PBE predicts that Ba2ZrPbO6 [P4/mmm] has a formation enthalpy of -2.48 eV per atom. PBE gives PbCaZrTiO6 [F-43m] a formation enthalpy of -2.75 eV per atom. SevenNet-l3i5 (machine-learned potential) gives In2AsSb [P3m1] a formation enthalpy of -0.16 eV per atom. PBEsol gives SrTl [Pm-3m] a formation enthalpy of -0.48 eV per atom. As measured, VC (Fm-3m) has a formation enthalpy of -101.7 kJ/mol (NaCl type, 298 K). PET-OMAD-S (machine-learned potential) predicts that rock-salt VC [Fm-3m] has a formation enthalpy of -0.54 eV per atom. PBEsol predicts that SnSiO4 [I-4] has a formation enthalpy of -2.11 eV per atom. PBE gives ScAlN2 [C2/m] (remark: doubtful: it includes the strain energy of another functional's geometry) a formation enthalpy of -1.47 eV per atom. LAK predicts that Ba3HfSn2O9 [Cmmm] (remark: doubtful: it includes the strain energy of another functional's geometry) has a formation enthalpy of -2.97 eV per atom.